First-principles data

[r2SCAN+rVV10] PdCo2Te6 (P-31m, trigonal): reflectance (450 nm) = 56 %, reflectance (550 nm) = 59 %, reflectance (633 nm) = 56 %, reflectance (650 nm) = 57 %
[DFT-r2SCAN] Y2NiC4 (Ibam): reflectance (450 nm) = 40 %, reflectance (550 nm) = 41 %, reflectance (633 nm) = 42 %, reflectance (650 nm) = 42 %
[DFT-r2SCAN] GaAgMg3 (C2/m, monoclinic): reflectance (450 nm) = 82 %, reflectance (550 nm) = 81 %, reflectance (633 nm) = 80 %, reflectance (650 nm) = 80 %
[DFT-r2SCAN] Al4Sr2Ba (Immm, orthorhombic): reflectance (450 nm) = 41 %, reflectance (550 nm) = 40 %, reflectance (633 nm) = 45 %, reflectance (650 nm) = 48 %
[DFT-r2SCAN] NiSmSi3 (Cmmm, orthorhombic): reflectance (450 nm) = 50 %, reflectance (550 nm) = 51 %, reflectance (633 nm) = 51 %, reflectance (650 nm) = 51 %
[DFT-r2SCAN] Ta3Nb4In (P4/mmm): reflectance (450 nm) = 46 %, reflectance (550 nm) = 57 %, reflectance (633 nm) = 60 %, reflectance (650 nm) = 60 %
[DFT-r2SCAN] SnInNb14 (Cmmm, orthorhombic): reflectance (450 nm) = 53 %, reflectance (550 nm) = 58 %, reflectance (633 nm) = 65 %, reflectance (650 nm) = 65 %
[DFT-r2SCAN] MnRhPt2 (P4/mmm): reflectance (450 nm) = 63 %, reflectance (550 nm) = 64 %, reflectance (633 nm) = 63 %, reflectance (650 nm) = 64 %
[DFT-r2SCAN] BaAu2Ga5 (Immm): reflectance (450 nm) = 66 %, reflectance (550 nm) = 65 %, reflectance (633 nm) = 65 %, reflectance (650 nm) = 65 %
[DFT-r2SCAN] Pt4IrRh3 (C2/m, monoclinic): reflectance (450 nm) = 76 %, reflectance (550 nm) = 81 %, reflectance (633 nm) = 82 %, reflectance (650 nm) = 83 %
[DFT-r2SCAN] Y4ZrPd15 (P4/mmm): reflectance (450 nm) = 60 %, reflectance (550 nm) = 54 %, reflectance (633 nm) = 51 %, reflectance (650 nm) = 50 %
[DFT-r2SCAN] HgRhLa (Cmcm, orthorhombic): reflectance (450 nm) = 48 %, reflectance (550 nm) = 52 %, reflectance (633 nm) = 56 %, reflectance (650 nm) = 56 %
[DFT-r2SCAN] Co2Sc7S2 (Imm2, orthorhombic): reflectance (450 nm) = 46 %, reflectance (550 nm) = 47 %, reflectance (633 nm) = 47 %, reflectance (650 nm) = 47 %
[r2SCAN+rVV10] AlNi5Te2 (I4/mmm, tetragonal): reflectance (450 nm) = 58 %, reflectance (550 nm) = 61 %, reflectance (633 nm) = 61 %, reflectance (650 nm) = 61 %
[DFT-r2SCAN] RhSbTe (P21/c): reflectance (450 nm) = 53 %, reflectance (550 nm) = 51 %, reflectance (633 nm) = 52 %, reflectance (650 nm) = 52 %
[DFT-r2SCAN] InMg2BaGe (I4mm, tetragonal): reflectance (450 nm) = 47 %, reflectance (550 nm) = 48 %, reflectance (633 nm) = 53 %, reflectance (650 nm) = 53 %
[DFT-r2SCAN] Ga2Cu2MgSc (P-3m1, trigonal): reflectance (450 nm) = 48 %, reflectance (550 nm) = 48 %, reflectance (633 nm) = 53 %, reflectance (650 nm) = 53 %
[DFT-r2SCAN] Pd4BaAs3 (P4/mmm, tetragonal): reflectance (450 nm) = 38 %, reflectance (550 nm) = 58 %, reflectance (633 nm) = 64 %, reflectance (650 nm) = 66 %
[DFT-r2SCAN] HfRhIrGa (I-4m2): reflectance (450 nm) = 46 %, reflectance (550 nm) = 46 %, reflectance (633 nm) = 51 %, reflectance (650 nm) = 53 %
[DFT-r2SCAN] Ag2Th (P6/mmm, hexagonal): reflectance (450 nm) = 53 %, reflectance (550 nm) = 67 %, reflectance (633 nm) = 69 %, reflectance (650 nm) = 70 %
[DFT-r2SCAN] Zn5NiY2 (Cmcm, orthorhombic): reflectance (450 nm) = 53 %, reflectance (550 nm) = 65 %, reflectance (633 nm) = 67 %, reflectance (650 nm) = 68 %
[DFT-r2SCAN] GaLaCa2O (P4/mmm, tetragonal): reflectance (450 nm) = 45 %, reflectance (550 nm) = 45 %, reflectance (633 nm) = 45 %, reflectance (650 nm) = 45 %
[DFT-r2SCAN] Cu6PtPd (P4/mmm, tetragonal): reflectance (450 nm) = 56 %, reflectance (550 nm) = 62 %, reflectance (633 nm) = 67 %, reflectance (650 nm) = 67 %
[DFT-r2SCAN] V2Ru3Pt (I41/amd): reflectance (450 nm) = 67 %, reflectance (550 nm) = 66 %, reflectance (633 nm) = 67 %, reflectance (650 nm) = 67 %
[DFT-r2SCAN] Zn3Ag4Sr2 (Fmmm, orthorhombic): reflectance (450 nm) = 66 %, reflectance (550 nm) = 71 %, reflectance (633 nm) = 77 %, reflectance (650 nm) = 77 %
[DFT-r2SCAN] Ga3Pt2Rh3 (Immm, orthorhombic): reflectance (450 nm) = 51 %, reflectance (550 nm) = 55 %, reflectance (633 nm) = 59 %, reflectance (650 nm) = 60 %
[DFT-r2SCAN] Pt2Ho (Fd-3m, cubic): reflectance (450 nm) = 64 %, reflectance (550 nm) = 62 %, reflectance (633 nm) = 51 %, reflectance (650 nm) = 49 %
[DFT-r2SCAN] Pd2ScLaSi2 (P-3m1, trigonal): reflectance (450 nm) = 44 %, reflectance (550 nm) = 42 %, reflectance (633 nm) = 42 %, reflectance (650 nm) = 44 %
[DFT-r2SCAN] SnPtHo (P-62m, hexagonal): reflectance (450 nm) = 40 %, reflectance (550 nm) = 48 %, reflectance (633 nm) = 55 %, reflectance (650 nm) = 55 %
[r2SCAN+rVV10] SnInTe3 (C2/m, monoclinic): reflectance (450 nm) = 50 %, reflectance (550 nm) = 47 %, reflectance (633 nm) = 43 %, reflectance (650 nm) = 43 %
[DFT-r2SCAN] RuTmSi (Pnma, orthorhombic): reflectance (450 nm) = 44 %, reflectance (550 nm) = 46 %, reflectance (633 nm) = 49 %, reflectance (650 nm) = 50 %
[DFT-r2SCAN] Au6La2Si3 (P-62m, hexagonal): reflectance (450 nm) = 44 %, reflectance (550 nm) = 47 %, reflectance (633 nm) = 51 %, reflectance (650 nm) = 52 %